DFT results

According to HSE, Gd3NCl6 (space group No. 2) has a theoretical band gap of 4.92 eV. At the r²SCAN level, Ni5Si (space group Amm2) shows a magnetisation of 0.36 T and a spin polarisation at Fermi level of -62 %. According to r²SCAN+U, TiCrAsO6 (space group No. 163) has an electrons per atom (filled shells, As 4p) of 1.1, a band centre from the valence band top (filled shells, As 4p) of -6.13 eV, an electrons per atom (filled shells, O 2p) of 4.9 and a band centre from the valence band top (filled shells, O 2p) of -3.21 eV. At the r²SCAN+U level, NpPb2CsCl8 (space group No. 2) shows a magnetic moment of 0.33 μB per atom.